Computed values

According to r²SCAN+rVV10, tetragonal LiLaVO4 (P4/nmm) (FM state) (remark: doubtful: it relaxed to a cell whose proportions differ from the given one's by over 8%) has a net spin moment of 0.14 Bohr magnetons per atom. At the r²SCAN+rVV10 level, orthorhombic Ti2V2Si3Hf (Pmmm) (remark: doubtful: it includes the strain energy of another functional's geometry) shows a formation enthalpy of -0.42 eV/atom. At the PBE level, an isolated sheet of C (carbon) shows an a of 2.466 Å, a mean nearest-neighbor separation of 1.424 Å and a thickness t measured between outermost atomic centres of 0.000 Å. At the AM05 level, tetragonal LuAu2 (I4/mmm) shows a density of electronic states g(E) within roughly 0.2 eV on either side of the Fermi level of 0.317 states/eV per atom and an average electron speed at the Fermi level of 7.283 10⁵ m/s. According to LDA+SOC, cubic TlPbI3 (thallium lead iodide) (Pm-3m) (remark: doubtful: it includes the strain energy of another functional's geometry) has a formation enthalpy of -0.62 eV/atom. According to r²SCAN+D3(BJ), tetragonal CuSnO2 (P4mm) has a volume of 15.9 Å3/atom. According to PBEsol+D3(BJ), rhombohedral In3GaP4 (R3m) (biaxial ε_∥ = -1.6%, (0001) plane) has an orientationally averaged effective hole mass (harmonic average) of 0.175 mₑ, a strain energy E_s of 5.715 meV/atom and an average of the two in-plane principal stresses (tension taken as positive) of -2.460 GPa. According to PET-OMat-S (machine-learned potential), tetragonal Pb3STe2 (I4/mmm) (biaxial ε_∥ = -1.6%, (001) plane) has a strain energy E_s of 5.816 meV/atom and an average of the two in-plane principal stresses (tension taken as positive) of -1.839 GPa.